First-principles data

With rev-vdW-DF2, we obtain for the dissociation of adsorbed HCOOH into adsorbed CHOH and O on C₂H₅-precovered Ru(0001) (4.9 C₂H₅ per nm²) (periodic surface cell of 1.02 square nanometres) (remark: this method missed its lab check on clean surfaces' barriers; the layer rearranges into a higher form than its reference, and a lower one may exist; an adsorbed state may be short-lived; the layer has a lower arrangement that the search missed; the barrier may be too high, as the path starts above the reactants' lowest state; the search may have missed a lower arrangement of the layer) a reverse reaction barrier with respect to separately adsorbed products of 1.49 eV.